Computed values

compound	system	theory	remark	result
a-InGaZnO4 (cooling rate 270 K/ps)	H atom (neighbours Zn at 1.70 Å (which has 3 O), Zn at 1.73 Å (3 O), Zn at 2.21 Å (4 O); nearest O at 2.60 and 2.62 Å) at an O vacancy holding one H (charge -1; as H on metal; the missing O was bonded to 1 In, 1 Ga and 2 Zn; nearest metals Ga at 1.7 Å, Zn at 1.9 Å, In at 2.1 Å, Zn at 2.2 Å and Zn at 3.4 Å)	r2SCAN	such values missed their lab check, which had only other elements; a learned potential made the glass; metals trap two of the electrons, and in HSE06 such forms are almost never as stable as charge +1	²H quadrupolar coupling constant (C_Q) 0.062 MHz; EFG asymmetry parameter η 0.05
third transition structure of water cleaving the Si-Ge bond of Si(GeH3)(OH)2-GeH3 (SiGe cluster model) in aqueous solution	2 further explicit waters, in pure water, associative path; at this point: H transfer	ωB97M-V/SMD//B3LYP-D4	-	q_IAO(central Si) 1.54 e; IAO charge on the leaving Ge -0.09 e